Q: What does transition-state theory on optB88-vdW//r2SCAN+rVV10 give for the reaction CoCp2 → C10H9Co* + H* (by C-H scission; CoCp2 = bis(cyclopentadienyl)cobalt) at a full inhibitor layer of acetylacetone (enol) (bound by Hacac → C5H7O2* + ½ H2; 2.7 per nm²), less one molecule per cell, on pristine Co(0001) (surface cell area 1.47 nm², p = 10 Pa) (remark: not checked against measurements; assumes that the H is carried off; its electronic state is in doubt; with estimated vibrations)?
A: The log10 of the site-normalized net reaction rate in s⁻¹ at 150 °C, with competing channels neglected is 4.3, the log10 of the site-normalized net reaction rate in s⁻¹ at 250 °C, with competing channels neglected is 4.2 and the log10 of the site-normalized net reaction rate in s⁻¹ at 350 °C, with competing channels neglected is 4.0.

Q: What does ωB97M-V/SMD//B3LYP-D4 give for the aqueous cleavage of the B-O bond of [B(OH)3-OSiH3]⁻ (a cluster model of borosilicate glass) by water (helped by H3PO4) (3 extra explicit H2O, [etchant] = 1 M, dissociative mechanism) (remark: this method missed its lab check)?
A: The electronic energy of the pre-reaction complex with respect to the separated reactants is -84.8 kJ mol⁻¹, the electronic energy of the first transition state relative to the separated reactants (B-O breaks and 2 H transfers) is -52.0 kJ/mol, the electronic energy of the intermediate relative to the separated reactants (with the bond broken and nothing in its place) is -96.9 kJ/mol, the electronic energy of the second transition state (formation of the B–O bond) with respect to the isolated reactants is -64.6 kJ mol⁻¹ and the electronic energy of the exit-channel complex relative to the separated-reactant asymptote is -69.8 kJ mol⁻¹.

Task: estimate the r2SCAN ΔSCF result for a vacancy on the Se sublattice adjacent to a H interstitial in 2H-tungsten diselenide [P63/mmc] (2H polytype, at the measured lattice, charge +1, atom: Se with 3 W at 2.51 to 2.53 Å, 4.2 Å from the defect) (remark: such values missed their lab check, which had only other elements).
Answer: Se 3d XPS chemical shift relative to the defect-free host 0.47 eV, initial-state contribution to the Se 3d core-level shift relative to the perfect crystal 0.50 eV and final-state contribution to the Se 3d core-level shift relative to the perfect crystal -0.03 eV

Q: What does HSE06-D3(BJ)//r2SCAN+rVV10 give for the etch step (*Ge)2SiF2 + HF(g) → (*Ge)SiF3 + *GeH (HF breaking the Si-Ge back bond; once the site has reacted with 1 F2; Ge in place of three of the site's Si neighbours) on Si(100)-(2×1), with one F on each dimer atom (1.18 nm² cell) (remark: r2SCAN+rVV10 missed its lab check on barriers)?
A: The activation energy from the adsorbed state is 1.35 eV, the transition state energy with respect to the separated reactants is 1.10 eV, the reverse barrier is 1.98 eV and the maximum energy climb along the reaction path, from any state to a later one is 1.35 eV.

Task: estimate the HSE06 + transition-state theory with a kT/h prefactor result for a Si dangling bond (backed by three C) near the interface of SiO2 on the polar faces of 4H-SiC (0.8 Å into the 4H-SiC from interface 1, the Si face, (0001), of 4H-SiC against SiO2, total charge 0, reaction: Si• + NH3 → Si-NH2 + H) (remark: one path at one site in one model; an end point may not be fully relaxed; more than one step, with one saddle converged; not checked against measurements).
Answer: log10 k_−1 (k_−1 in s⁻¹, reverse step, ZPE-corrected) at 125 °C 8.2 and log10 k_−1 (k_−1 in s⁻¹, reverse step, ZPE-corrected) at 400 °C 10.3

Task: estimate the PBEsol on r2SCAN+rVV10 geometries result for perovskite SrTiO3 ((111) film clamped to the lattice of SrVO3, space group P-1, pseudocubic axes a ≤ b ≤ c) (remark: not checked against measurements).
Answer: a-axis Born effective charge averaged over the Sr atoms 2.53 e, mean Born charge of strontium in the b direction 2.54 e, mean Sr Born charge Z* parallel to the c axis 2.56 e, a-axis Born effective charge averaged over the Ti atoms 7.26 e, mean Born charge of titanium in the b direction 7.26 e and mean Ti Born charge Z* parallel to the c axis 7.26 e

Q: What does transition-state theory on r2SCAN+rVV10 give for the reaction SiH(NMe2)3 → Si(NMe2)3* + H* (SiH(NMe2)3 = tris(dimethylamino)silane) on pristine Cu(111) (surface cell area 0.88 nm², p = 10 Pa) (remark: this method missed its lab check on sticking probabilities; assumes that the H is carried off)?
A: The log10 of the site-normalized net reaction rate in s⁻¹ at 150 °C, with competing channels neglected is 4.3, the log10 of the site-normalized net reaction rate in s⁻¹ at 250 °C, with competing channels neglected is 4.3, the log10 of the site-normalized net reaction rate in s⁻¹ at 350 °C, with competing channels neglected is 4.2 and the log10 of the site-normalized net reaction rate in s⁻¹ at 450 °C, with competing channels neglected is 4.1.

Task: estimate the B3LYP-D4/C-PCM result for the aqueous cleavage of the Ge-Ge bond of GeH(GeH3)(OH)-GeH3 (a cluster model of germanium) by F⁻ (3 further explicit waters, etchant at 1 mol/L, direct path with no adduct) (remark: this method missed its lab check; ωB97M-V's barriers for Ge and SiGe are far above those from measured etch rates).
Answer: ΔG(lower → upper point) at T = 25 °C using the barrier-determining pair from ωB97M-V 129.9 kJ mol⁻¹